## Rh(acac)2 on Rh(100), acac: acetylacetonate
rev-vdW-DF2 results
remark: this method missed its lab check
formation energy relative to Rh(s), CH<sub>4</sub>(g), H<sub>2</sub>O(g) and H<sub>2</sub>(g): 8.36 eV

## TiAl<sub>3</sub> (titanium trialuminide) in I4/mmm, no. 139, Br diffusing interstitially, at rest Br takes a site of Al and pushes that atom out, in the slowest direction, along [001]
PBEsol + harmonic transition-state theory on rescaled r2SCAN geometries and vibrations results
remark: not checked against measurements; one saddle of the network is mostly a move of host atoms, with an assumed prefactor; most of the impurity would be trapped at vacancies, so a measured diffusivity would be lower
log₁₀ D (D in m²/s) at 100 °C: -22.9
log₁₀ D (D in m²/s) at 400 °C: -15.6
log₁₀ D (D in m²/s) at 800 °C: -12.5
Arrhenius activation energy E<sub>a</sub> of diffusion at 400 °C: 1.17 eV
log10 D<sub>0</sub> (D<sub>0</sub> in m²/s, T = 400 °C): -6.9

## cyclo[CH(SiCl)CHCHCHCH]* splitting into cyclo[CH(Si)CHCHCHCH]* and Cl* on Si-terminated HfSi(210) (lattice axes b < c < a)
harmonic transition-state theory on rev-vdW-DF2 results
remark: this method missed its lab check on barriers
log10 of the rate constant of the forward reaction in s⁻¹ at 200 °C: 10.5
log10 of the rate constant of the forward reaction in s⁻¹ at 300 °C: 10.9
log10 of the rate constant of the forward reaction in s⁻¹ at 400 °C: 11.1
log10 of the reverse rate coefficient in s⁻¹ per surface site at 300 °C, for unit coverages of the reacting species: 11.6

## amorphous In-Ga-Zn oxide (In:Ga:Zn = 1:1:4), Zn atom (bonded to 4 O at 1.86 to 2.07 Å), defect-free, quenched sample 6
LAK on r2SCAN geometries results
remark: such values missed their lab check; a learned potential made the glass
QCC C_Q for Zn-67: 24.5 MHz

## Si(110), H-capped at every top Si atom, with I in place of 2.4 H per nm², 1.25 nm² cell
r2SCAN+rVV10 results
number of severed backbonds in the slab cell: 0

## gas-phase dissociative electron attachment e⁻ + MoCl4(thf)2 → MoCl3(thf)2⁻ + Cl, thf: tetrahydrofuran
ωB97M-V//ωB97X-D3(BJ) results
remark: not checked against measurements
thermochemical threshold E<sub>th</sub>(0 K): 1.32 eV

## Mo(CO)5* → Mo(CO)4* + CO* on the Mo/N-terminated β-Mo2N(001) surface
RPBE//rev-vdW-DF2 results
remark: only an estimate, as no saddle converged; the top lies below the separated reactants or products
energy barrier for the surface reaction from the adsorbed initial state: 0.24 eV

## amorphous-phase In<sub>2</sub>O<sub>3</sub>, O atom (bonded to 4 In; 2.90 Å from the defect) at an O vacancy (charge +2; the missing O was bonded to 3 In; nearest metals In at 2.3 Å, In at 2.3 Å, In at 2.6 Å, In at 3.0 Å and In at 3.5 Å)
r²SCAN results
remark: not checked against measurements; a learned potential made the glass; includes a lasting rearrangement of the glass; without the cell's charged background, about 0.2 eV higher per unit of positive charge; with the core hole its sign may differ
O 1s binding energy shift in the initial-state approximation, relative to the O mean in the pristine film: 0.34 eV
initial-state O 1s core-level binding energy shift relative to the same atom in the defect-free structure: 0.00 eV

## InSb (F-43m) with S on 3.12% of the Sb sites (4.5×10²⁰ cm⁻³), periodic array of neutral dopants, at the undoped r2SCAN+rVV10 lattice, no spin-orbit coupling
TASK on r2SCAN geometries results
remark: not checked against measurements
shift of the valence band maximum on doping, referenced to the host atomic cores: -0.078 eV
Bloch spectral weight of the VB edge: 95 %
percentage contribution of sulfur to the valence band maximum (VBM): 0.9 %
CBM shift upon doping, with host-core alignment: -0.216 eV
fraction of spectral weight preserved at the conduction band edge: 88 %
percentage contribution of sulfur to the conduction band minimum (CBM): 2.3 %

## a shorted capacitor of polar (Pca21) ZrO2 (001) between Ti-ended TiB2(0001) electrodes, 8 cation planes thick, AlB2-type TiB2 strained to fit the film, abrupt single-domain model, polarization counted from cubic fluorite, planes counted from the interface that the polarization points away from
r2SCAN+rVV10 results
remark: not checked against measurements; the film became distorted at an interface
out-of-plane polar cation–anion displacement δ<sub>z</sub> in cation plane 2: 0.25 Å
out-of-plane polar cation–anion displacement δ<sub>z</sub> in cation plane 3: 0.27 Å
out-of-plane polar cation–anion displacement δ<sub>z</sub> in cation plane 4: 0.27 Å
out-of-plane polar cation–anion displacement δ<sub>z</sub> in cation plane 5: 0.27 Å
out-of-plane polar cation–anion displacement δ<sub>z</sub> in cation plane 6: 0.26 Å
out-of-plane polar cation–anion displacement δ<sub>z</sub> in cation plane 7: 0.17 Å

## bare (111)-oriented palladium surface, O atom (bonded to 3 Pd of the surface) of reacted O3 (split into O2 (on Pd) and O (on Pd)), coverage 0.95 per nm²
r2SCAN on r2SCAN+rVV10 geometries results
remark: other products may be lower
ground-state Bader charge of O: -0.70 e
Bader atomic charge q(O) in the core-hole final state, hole charge counted: -0.61 e
adsorbate's uptake of Bader electrons in response to core ionisation (overstates the charge transfer): 0.92

## surface-fluorinated rutile TiO<sub>2</sub>(110) with F coverages of 5.2 nm⁻² (terminal) and 5.2 nm⁻² (bridging), etch step *TiF + HCl(g) → *TiF-Cl + H (on 1 O) (HCl splitting its H-Cl bond), 1.15 nm² cell
r2SCAN+rVV10 results
remark: sensitive to the slab's thickness; the surface is metastable, as it has a lower form
r(Ti-Cl) at the TS, bond formed: 2.57 Å
interatomic Cl-H distance in the activated complex (bond cleaved by the reaction): 1.46 Å
lower bound on the imaginary frequency of the transition state: 545 cm⁻¹

## bilayer of α-In2Se3-type Al2Te3 (fourfold side down) on α-In2Se3-type Al2Te3 (fourfold side up) sliding from AcBbA BaAcB to AcBbA CbBaC stacking, sites lettered from the bottom, anions in capitals
LDA results
remark: not checked against measurements
lattice parameter fixed to that of the isolated monolayer: 4.035 Å
peak interlayer shear stress (out of AcBbA CbBaC stacking): 339 MPa

## silicon dangling bond back-bonded to three N atoms with an O atom added, near the interface of Si<sub>3</sub>N<sub>4</sub> on the polar faces of GaN, 1.0 Å into the amorphous Si3N4 from interface 2, the N face, (000-1), of GaN against Si3N4
TASK results
remark: one site in one model; a lower structure may be missing; the passivant also bonds to other atoms; its rebonding leaves an atom further out short of a bond; the same calculation in HSE06 missed its lab check
trap energy E<sub>T</sub> − E<sub>V</sub> for the +1/-1 transition, with respect to the GaN valence band: 1.13 eV

## interstitial H near the GeO<sub>2</sub>/Ge(001) interface, 2.5 Å into the Ge from interface 2, bonded to 1 O at charge +1, bonded to 1 Ge at charge -1
TASK results
remark: one site in one model; one charge is only metastable; includes a wider rearrangement of the stack; the same calculation in HSE06 missed its lab check
(0/-1) charge transition level above the Ge VBM: -0.01 eV

## gallium dangling bond back-bonded to three N atoms with an S atom added, near the interface of SiO<sub>2</sub> on the polar faces of GaN, 0.7 Å into the GaN from interface 1, the Ga face, (0001), of GaN against SiO2
HSE results
remark: one site in one model; the passivant also bonds to other atoms
total spin magnetization in charge state +2: 1 Bohr magnetons
closest-neighbor bond length of the S atom, to O, charge state +2: 1.643 Å
IAO-based partial atomic charge on S at total charge +2: 0.62 e
max. Hirshfeld spin per atom (S, q = +2): 0.67 Bohr magnetons

## a-InGaZnO (In:Ga:Zn = 1:1:2), Ga atom (neighbours O at 1.83, 1.84 and 1.84 Å; H at 1.63 Å; nearest metal Zn at 3.10 Å; 1.63 Å from the defect) at an O vacancy holding one H (charge +1; as H on metal; the missing O was bonded to 2 Ga and 1 Zn; nearest metals Ga at 1.8 Å, Zn at 2.2 Å, Ga at 2.9 Å, Zn at 3.1 Å and Zn at 3.2 Å)
HSE06 on r2SCAN geometries results
remark: such values missed their lab check; a learned potential made the glass; includes a lasting rearrangement of the glass
⁷¹Ga NMR quadrupolar coupling parameter C_Q: 6.5 MHz
quadrupolar asymmetry parameter η<sub>Q</sub>: 0.21

## C in Fd-3m, B on C's site next to N on C's site, charge -1, spin 1/2, about Cs symmetry, nucleus: B with 1 N at 1.52 Å and 3 C at 1.57 to 1.59 Å, part of the defect, 2.73 Å from the atom with the most spin
HSE results
remark: in a test radical the isotropic part was over 25% off the all-electron value
isotropic ¹¹B hyperfine coupling constant: -2.78 MHz
b(¹¹B) (A∥ = a + 2b): 1.41 MHz

## wurtzite aluminum nitride in P6<sub>3</sub>mc, no. 186, Si<sub>Al</sub>-Va<sub>N</sub> associate, charge -1, spin 1/2, about Cs symmetry, nucleus: Al with 3 N at 2.00 to 2.01 Å, with the most spin
HSE results
remark: the isotropic part lacks core polarization
smallest-magnitude principal value of the ²⁷Al hyperfine tensor: 29.5 MHz
principal ²⁷Al hyperfine coupling of second-largest magnitude: 43.9 MHz
²⁷Al principal hyperfine constant A<sub>ii</sub> (largest in magnitude): 72.8 MHz

## Mo (molybdenum) in Im-3m, no. 229, ordered alloy with Bi on 1 of 16 Mo sites, neutral Mo15Bi cell of symmetry Pm-3m, in tension along [100], other stresses relaxed
GGA-PBEsol results
true tensile stress σ at ε = 1%: 2.95 GPa
true tensile stress σ at ε = 2.5%: 6.98 GPa
true tensile stress σ at ε = 5%: 12.7 GPa
true tensile stress σ at ε = 7.5%: 17.1 GPa
true tensile stress σ at ε = 10%: 19.8 GPa
true tensile stress σ at ε = 12.5%: 20.9 GPa

## diamond-cubic germanium, C<sub>Ge</sub>-N<sub>Ge</sub> associate, at the measured lattice, charge -2, spin 1/2, about C1 symmetry, nucleus: N with 1 C at 1.24 Å and 1 Ge at 1.86 Å, part of the defect, 4.2 Å from the atom with the most spin
HSE results
remark: probably depends on the cell's size; the sign means little, as η is near 1
¹⁴N quadrupole coupling constant e²qQ/h: -3.52 MHz
electric field gradient asymmetry parameter: 0.94

## initially clean GaAs(110) after adsorption of 5.9 H atoms per nm², 1.35 nm² cell
r2SCAN+rVV10 results
remark: from a provisional projection
avg. ICOHP (Ga–As back bonds, intact), before modification, surface Ga binding 1 added H: -5.45 eV
mean ICOHP of the intact Ga–As back bonds after modification, for surface Ga bonded to 1 added H: -4.79 eV

## antipolar orthorhombic Pbca HfO<sub>2</sub> with a gadolinium cation fraction of 12.5% and a compensating oxygen-vacancy concentration of 3.12% of O sites, clamped to the polar phase's (001) plane at -2% biaxial strain, in its own lowest orientation, one quasi-random Hf28Gd4O62 cell
r2SCAN+rVV10 results
Gd effective coordination number: 6.7
average length of bonds to Gd: 2.311 Å
Hf effective coordination number: 6.6
average length of bonds to Hf: 2.123 Å
O effective coordination number: 3.3
average length of bonds to O: 2.135 Å

## hexagonal La<sub>2</sub>O<sub>3</sub> with a bare (0001) surface, Cl atom (bonded to Si, and to La of the surface) of intact adsorbed SiMe3Cl, coverage 0.83 per nm²
r2SCAN ΔSCF on r2SCAN+rVV10 geometries results
remark: not checked against measurements; at best metastable, as a reacted form is lower; a little less sure, as it converged slowly
Cl 2p3/2 core-electron binding energy (CEBE) shift referenced to Cl attached to Si in an isolated Si(CH3)3Cl molecule: -0.54 eV
final-state (screening) part of the Cl 2p3/2 shift (relative to Cl bonded to Si in gaseous SiMe3Cl): -1.14 eV

## non-crystalline In-Zn oxide of metal composition In:Zn = 1:5, O atom (neighbours Zn at 1.90 Å (which has 3 O), Zn at 1.92 Å (3 O), Zn at 1.98 Å (4 O), Zn at 2.01 Å (4 O); 3.5 Å from the defect) at an O vacancy holding one H (charge +1; as H on metal; the missing O was bonded to 1 In and 3 Zn; nearest metals In at 2.0 Å, Zn at 2.1 Å, Zn at 2.3 Å, Zn at 3.1 Å and Zn at 3.2 Å)
r2SCAN ΔSCF results
remark: not checked against measurements; a learned potential made the glass; without the cell's charged background, about 0.2 eV higher per unit of positive charge
O 1s chemical shift in binding energy, referenced to the average of all O sites in the defect-free film: 0.59 eV

## the reaction Ir(MeCp)(cod)(g) + 9/2 CH3CH(CH3)OH(g) → Ir(s) + 9/2 CH3C(CH2)OH(g) + 7 C2H4(g), cod: 1,5-cyclooctadiene
CCSD(T) with measured sublimation enthalpies results
reaction enthalpy ΔH at T = 298 K: 7.09 eV

## GaN in the flat-layer P6_3/mmc-type hexagonal structure (planarity imposed), with Be on 12.5% and Si on 12.5% of cation sites, stress-free, one quasi-random Ga36Be6Si6N48 cell
GGA-PBEsol results
remark: not checked against measurements
energy referenced to the wurtzite polymorph: 440.8 meV per formula unit

## V_Ge near the fully strained Si<sub>0.5</sub>Ge<sub>0.5</sub>/Si(001) heterointerface, 3.5 Å into the Si0.5Ge0.5 from interface 1
r²SCAN results
remark: one site in one model; shallow levels aren't counted; a nearby site is lower; a lower state of another sort isn't counted
stable defect charge at E<sub>F</sub> − E<sub>V</sub> = 0, with E<sub>V</sub> that of Si<sub>0.5</sub>Ge<sub>0.5</sub>: 0.00 e
q (E<sub>F</sub> at Si<sub>0.5</sub>Ge<sub>0.5</sub> CBM): -2 e

## amorphous In-Ga-Zn oxide (In:Ga:Zn = 2:1:3), O atom (neighbours Zn at 1.92 Å (which has 4 O), Zn at 2.01 Å (5 O), In at 2.03 Å (6 O), In at 2.54 Å (5 O)), defect-free, quenched sample 4, 1 eV broadening, energy scale calibrated to ZnO's measured peak
r2SCAN with half a core hole results
remark: not checked against measurements; a learned potential made the glass
O K-edge XAS peak cross-section (1st of 2 peaks): 1.09 Mb
X-ray absorption cross-section σ at the 2nd of 2 O K-edge peaks: 0.96 Mb

## hydroxylated monoclinic HfO2(001), with 7.6 bridging OH per nm², surface O atom (bonded to Hf, and to Hf of the adsorbate; 0.7 Å above the adsorbate-free surface's top heavy atom) beside the adsorbed product of the step O-H* + (O)2Hf(NMe2)2* → (O)3Hf(NMe2)* + HNMe2 (earlier: Hf(NMe2)4 binds at O-H and loses NMe2 as HNMe2, then the grafted group loses NMe2 as HNMe2 to another O-H), coverage 0.95 per nm²
PBEsol ΔSCF on r2SCAN+rVV10 geometries results
remark: its lab check passed, but had no case like this; the product may have lower forms
E<sub>B</sub>(O 1s) (adsorbate-free surface E<sub>vac</sub> = 0, calibrated to one experimental line): 534.43 eV
O 1s chemical shift referenced to the substrate's own O 1s line: -0.97 eV

## a-InGaZnO (In:Ga:Zn = 1:4:1), O atom (bonded to 3 Ga; 2.74 Å from the defect) at an O vacancy (charge +2; the missing O was bonded to 2 Ga and 2 Zn; nearest metals Ga at 2.0 Å, Zn at 2.4 Å, Ga at 2.8 Å, Zn at 2.9 Å and Zn at 3.3 Å)
LAK on r2SCAN geometries results
remark: such values missed their lab check; a learned potential made the glass
¹⁷O quadrupolar coupling constant C_Q: 5.98 MHz

## a-InGaZnO (In:Ga:Zn = 10:1:1), O atom (neighbours In at 2.07 Å (which has 4 O), In at 2.14 Å (5 O), In at 2.17 Å (5 O); 2.42 Å from the defect) at an O vacancy (charge 0; the missing O was bonded to 4 In; nearest metals In at 1.8 Å, In at 2.0 Å, In at 2.4 Å, In at 2.7 Å and In at 3.9 Å)
LAK on r2SCAN geometries results
remark: such values missed their lab check; a learned potential made the glass
¹⁷O quadrupolar coupling constant C_Q: 5.55 MHz
quadrupolar asymmetry parameter η<sub>Q</sub>: 0.61